zinc-blende ZnS (F-43m): calculated and measured properties

Electronic dielectric constant
- calculated, r²SCAN+D4: 5.432
- calculated, DFT (PBEsol): 6.067
- calculated, DFT-LDA: 6.16
- calculated, PBE+U+D3(BJ): 5.755
- calculated, revPBE+D3: 5.81
- calculated, DFT (PBE): 5.928
- calculated, PBE0: 5.11
- calculated, r²SCAN shifted to the HSE06 gap: 5.22
- calculated, PBE+D3: 5.93
- calculated, r²SCAN with independent particles and r²SCAN's gap, on the r²SCAN structure: 5.63
- calculated, r²SCAN with independent particles and HSE06's gap, on the r²SCAN structure: 5.22
- calculated, PBE+D2: 5.968
- calculated, DFT (r2SCAN): 5.43
- calculated, hybrid DFT (HSE06): 5.13
- experiment: 5.13 (cubic)
- experiment: 5.105 (zincblende, polycrystal, CVD multispectral grade, high-frequency limit)
- experiment: 5.1 (zinc blende)
- experiment: 5.2 (sphalerite)

Hole mobility at 300 K
- calculated, PBEsol on HSE06 bands + SOC: 47.63 cm²/(V s)
- experiment: 0.001 m²/(V s), or 10 cm²/(V s) (cubic, 298 K)

Formation energy
- calculated, DFT (PBEsol): -0.822 eV/atom
- calculated, PET-MAD-S 1.6+D3(BJ) (machine-learned potential): -1.06 eV/atom
- calculated, hybrid DFT (HSE06): -0.972 eV/atom
- calculated, r²SCAN+rVV10: -0.973 eV/atom
- calculated, PET-MAD-S 1.6 (machine-learned potential): -1.025 eV/atom
- calculated, BEEF-vdW: -0.845 eV/atom
- calculated, PBEsol+D3: -0.805 eV/atom
- calculated, PET-OMAD-S (machine-learned potential): -0.829 eV/atom
- calculated, r²SCANh: -1.027 eV/atom
- calculated, PBE0: -0.982 eV/atom
- calculated, HSEsol: -0.976 eV/atom
- calculated, DFT (PBE): -0.822 eV/atom
- calculated, B3LYP: -1.023 eV/atom
- calculated, DFT (r2SCAN): -0.983 eV/atom
- experiment: -206 kJ/mol, or -1.068 eV/atom (formation enthalpy, sphalerite, 298 K)
- experiment: -202.9 kJ/mol, or -1.051 eV/atom (formation enthalpy, sphalerite, 298 K)